Computed values

## pair of neutral Cl and Zn atoms in vacuum, energetically most favorable electronic state identified
scalar-relativistic r2SCAN results
energy of the HOMO with the atoms 0.2 Å apart: -4.61 eV
energy of the HOMO with the atoms 0.25 Å apart: -3.97 eV
energy of the HOMO with the atoms 0.3 Å apart: -3.30 eV
energy of the HOMO with the atoms 0.35 Å apart: -2.98 eV
energy of the HOMO with the atoms 0.4 Å apart: -3.34 eV
energy of the HOMO with the atoms 0.45 Å apart: -3.58 eV

## system of two uncharged Ba atoms in free space, energetically most favorable electronic state identified
scalar-relativistic r2SCAN results
energy of the HOMO with the atoms 0.8 Å apart: -4.13 eV
energy of the HOMO with the atoms 0.9 Å apart: -3.38 eV
energy of the HOMO with the atoms 1 Å apart: -2.62 eV
energy of the HOMO with the atoms 1.1 Å apart: -2.48 eV
energy of the HOMO with the atoms 1.2 Å apart: -1.84 eV
energy of the HOMO with the atoms 1.3 Å apart: -3.12 eV

## pair of neutral Zn and Pb atoms in vacuum, energetically most favorable electronic state identified
scalar-relativistic r2SCAN results
energy of the HOMO with the atoms 0.35 Å apart: -3.88 eV
energy of the HOMO with the atoms 0.4 Å apart: -3.99 eV
energy of the HOMO with the atoms 0.45 Å apart: -5.09 eV
energy of the HOMO with the atoms 0.5 Å apart: -5.05 eV
energy of the HOMO with the atoms 0.6 Å apart: -5.38 eV
energy of the HOMO with the atoms 0.7 Å apart: -6.01 eV

## pair of neutral C and K atoms in vacuum, energetically most favorable electronic state identified
scalar-relativistic r2SCAN results
energy of the HOMO with the atoms 0.8 Å apart: -3.79 eV
energy of the HOMO with the atoms 0.9 Å apart: -3.83 eV
energy of the HOMO with the atoms 1 Å apart: -3.88 eV
energy of the HOMO with the atoms 1.1 Å apart: -3.85 eV
energy of the HOMO with the atoms 1.2 Å apart: -3.71 eV
energy of the HOMO with the atoms 1.3 Å apart: -3.51 eV